DFT results

Crystal & Symmetry & Case & Method & Remark & Work function φ [eV] \\
\hline
tetragonal Co$_4$ZrGe$_6$(001) slab & I$\bar{4}$2m, no. 121 & 4.3 Å film & PBEsol & - & 4.97 \\
orthorhombic CuPd$_2$Pt(010) slab & Cmcm, no. 63 & 7.7 Å film & HSE06 & - & 5.18 \\
hexagonal AlGa$_3$Ag(10$\bar{1}$0) slab & P6$_3$mc, no. 186 & 5.1 Å film & HSE06 & - & 4.17 \\
L12 MnNi3 & Pm-3m & (311) surface, 5.3 Å film & HSE06 & - & 4.21 \\
Y6AlTe2 & P-62m & (10-10) surface, 14.2 Å film & HSE06 & - & 3.00 \\
trigonal In$_2$Rh$_3$Mg(11$\bar{2}$0) slab & P$\bar{3}$m1, no. 164 & 8.9 Å film & HISS & - & 4.43 \\
orthorhombic PtNa$_2$S$_2$(010) slab & Immm, no. 71 & 16.5 Å film & rev-vdW-DF2 & - & 4.81 \\
NbW3Mo8 & Cmmm & (010) surface, 4.7 Å film & PBEsol & - & 4.11 \\
AgBa$_2$ & - & slab model of the (100) surface, about 12 Å thick & r2SCAN & - & 2.60 \\
Ti2PtNiAl2 & P-6m2 & (11-20) surface, 4.3 Å film & r²SCAN+rVV10 & - & 4.75 \\
orthorhombic AuAsTe(110) slab & Pnma, no. 62 & 8.5 Å film & PBEsol & - & 4.96 \\
monoclinic W$_4$TaS$_8$Se$_2$ & Cm, no. 8 & 2D slab, 1 layer & optB88-vdW & - & 5.76 \\
tetragonal Al$_5$CuRh$_4$(110) slab & P4/mmm, no. 123 & 8.4 Å film & r2SCAN & - & 4.80 \\
tetragonal TaCrC$_2$(110) slab & P4/mmm, no. 123 & 8.6 Å film & HISS & doubtful & 4.42 \\
orthorhombic CoYGe$_2$(001) slab & Cmcm, no. 63 & 4.1 Å film & PBEsol & - & 4.14 \\
orthorhombic Mo$_2$WNb(100) slab & Immm, no. 71 & 7.9 Å film & optB88-vdW & - & 4.03 \\
trigonal Au$_4$Y$_2$Mg$_3$(10$\bar{1}$0) slab & P$\bar{3}$m1, no. 164 & 8.2 Å film & PBEsol & doubtful: the cells may differ in a second way, such as a distortion that only some of them made, so their differences needn't come from the stated change & 3.33 \\
tetragonal MoW$_2$Ta(110) slab & P4mm, no. 99 & 6.7 Å film & r2SCAN & - & 4.79 \\
rhombohedral SnCd$_2$Pb$_2$Se$_5$(11$\bar{2}$0) slab & R$\bar{3}$m, no. 166 & 6.3 Å film & LDA & doubtful & 4.58 \\
In$_3$Se$_4$ & - & $\mathrm{Pb_{In}}$ center (6-fold site) in a sheet, 1 in 12 & SCAN+rVV10 & doubtful & 5.18 \\
NiYMg$_2$ & - & slab model of the (001) surface, about 12 Å thick (on the ordered crystal's own axes), with Zn for the outermost Mg & PBEsol & - & 4.09 \\
tetragonal Al$_3$CuNi$_2$(110) slab & P4/mmm, no. 123 & 8.2 Å film & HSE03 & - & 4.76 \\
Hf3IrAu2Al3 & P-62m & (10-10) surface, 11.6 Å film & r²SCAN+SOC & - & 3.70 \\
orthorhombic Ta$_2$CN(110) slab & Cmc2$_1$, no. 36 & 12.4 Å film & vdW-DF3-opt2 & - & 3.40 \\
hexagonal In$_2$Rh$_4$LaCa(11$\bar{2}$0) slab & P$\bar{6}$m2, no. 187 & 11.3 Å film & r2SCAN & - & 3.57 \\
MgZrN2 & - & (001) film, about 11 Å thick ({11-20} on the underlying hexagonal axes), with Cu for the outermost Mg & HSEsol & doubtful: this k-mesh is coarse for a metal & 3.39 \\
orthorhombic Al$_5$Cu$_2$CoRh$_2$(010) slab & Amm2, no. 38 & 6.3 Å film & r2SCAN & doubtful & 4.78 \\
tetragonal Al$_4$CuNi$_5$(110) slab & P4/mmm, no. 123 & 8.1 Å film & PBEsol & - & 4.82 \\
SrCa2Zn2 & Cmmm & (100) surface, 4.4 Å film & r2SCAN & - & 2.74 \\
hexagonal Al$_2$MgB$_6$(10$\bar{1}$0) slab & P6/mmm, no. 191 & 18.2 Å film & PBEsol & - & 5.07 \\
tetragonal InRu$_4$Hf$_5$(110) slab & P4/mmm, no. 123 & 9.0 Å film & r2SCAN & - & 4.35 \\
monoclinic Ni$_3$Fe$_2$Mn(100) slab & C2/m, no. 12 & 7.4 Å film & PBEsol & - & 4.42 \\